Computed values

Calculations on the reaction Mo(N(CH3)2)4* → Mo(CH3NCH2)(N(CH3)2)3* + H* on Mo(321) with optB88-vdW//rev-vdW-DF2 (remark: this method puts whole depositions too far uphill) yield a ΔE of reaction with adsorbates at infinite separation of -0.81 eV.
With RPBE//rev-vdW-DF2, we obtain for the reaction Ru(CH2CHCHCH2)(PhEt)* → Ru(CH2CHCHCH)(PhEt)* + H* on Ru(10-11) (PhEt: ethylbenzene) (remark: this method puts whole depositions too far uphill) a ΔE of reaction with adsorbates at infinite separation of -0.01 eV.
Calculations on the reaction SiCl* + H* → HCl* + Si* on Co(0001) with optB88-vdW//rev-vdW-DF2 (remark: not checked against measurements) yield a ΔE of reaction with adsorbates at infinite separation of 1.69 eV.
Calculations on the elementary step RhCl(CO)2* + B* → Rh(CO)2* + BCl* on Rh(111) with rev-vdW-DF2 (remark: this method puts whole depositions too far uphill) yield a ΔE of reaction with adsorbates at infinite separation of -0.48 eV.
With HSE06-D3(BJ)//r²SCAN+rVV10, we obtain for the reaction O-[C3H9Si]* + RuCp2 → O-Ru(C5H5)* + [C3H9Si]C5H5 (RuCp2 = bis(cyclopentadienyl)ruthenium) at a full inhibitor layer of (dimethylamino)trimethylsilane (bound by SiMe3(NMe2) + H* → SiC3H9* + C2H7N; 0.7 per nm²) on methylated amorphous SiO2 with 2.8 Si-CH3/nm² and 1.4 OH/nm² (model of SiOCH) (cell footprint 1.45 nm²) (remark: not checked against measurements; one patch of a glass that a learned potential made; the slab may have a lower form) a reaction energy to the adsorbed products, relative to the separated reactants of 2.73 eV and a ΔE, separated reactants → separated products of 3.53 eV.
With rev-vdW-DF2, we obtain for CCCH2O(ads) → CH2CC(ads) + O(ads) on the Cu(111) surface (remark: not checked against measurements) a ΔE of reaction with adsorbates at infinite separation of 0.21 eV.
Calculations on the reaction CH3S* + H* → MeSH at a full inhibitor layer of methanethiol (bound by MeSH + OH* → CH3S* + H2O; 3.3 per nm²) on amorphous HfO2 with 6.7×10¹⁴ OH/cm² (cell footprint 1.19 nm²) with rev-vdW-DF2//r²SCAN+rVV10 (remark: r2SCAN+rVV10 missed its lab check on layers' densities and losses; one patch of a glass that a learned potential made) yield a reaction energy to the adsorbed products of 0.72 eV, a reaction energy including product desorption of 1.98 eV and a desorption energy E_des of the gas-phase product of 1.26 eV.
Calculations on the reaction NH* + O* → OH* + N* on Si-terminated C54-TiSi2(111) with rev-vdW-DF2 (remark: not checked against measurements) yield a ΔE of reaction with adsorbates at infinite separation of 0.36 eV.